Calculated properties

Ni4HCl (space group P2/m) by GGA-PBE => average Ni-site bond length (first coordination sphere) 2.352 Å
Fe3Ni3Se4 (space group Cm) by GGA-PBEsol => average Ni-site bond length (first coordination sphere) 2.454 Å